DFT results

CsCuCl3 [P6122] by r2SCAN+rVV10 -> mean electron mass 16.00 electron masses
Ca3Al2Ge3O12 [Ia-3d] by r2SCAN meta-GGA -> mean electron mass 0.39 electron masses
ZnS (zinc sulphide) [P3m1] by r2SCAN meta-GGA -> mean electron mass 0.23 electron masses [experiment: ZnS (phase not stated): electron mass = 0.28 m_e (at Γ)]
SrPbGeO4 [P2_12_12_1] by r2SCAN meta-GGA -> mean electron mass 1.40 electron masses
C5H16Cl2MgO9P2 [P-1] by r2SCAN+rVV10 -> mean electron mass 23.00 electron masses
Cs3CrH6 [Fm-3m] by r2SCAN meta-GGA -> mean electron mass 0.62 electron masses
SrCd2Br6 [C2/m] by r2SCAN+rVV10 -> mean electron mass 0.41 electron masses
LiGd4AuO8 [Cmmm] by r2SCAN meta-GGA -> mean electron mass 1.40 electron masses
Tl2InAt3 [Immm] by r2SCAN+rVV10 -> mean electron mass 0.25 electron masses
CrN [P63/mmc] by r2SCAN meta-GGA -> mean electron mass 1.10 electron masses
Ca3EuI8 [R-3m] by r2SCAN+rVV10 -> mean electron mass 0.70 electron masses
Ca6Au2N3Cl [P-3m1] by r2SCAN meta-GGA -> mean electron mass 0.24 electron masses
SrZnSnSe4 [Ama2] by r2SCAN+rVV10 -> mean electron mass 0.90 electron masses
CsNdS2 [P6_3/mmc] by r2SCAN+rVV10 -> mean electron mass 0.53 electron masses
Sr2OIF [Cmme] by r2SCAN+rVV10 -> mean electron mass 0.45 electron masses
GeBr2F10 [P21/c] by r2SCAN+rVV10 -> mean electron mass 2.40 electron masses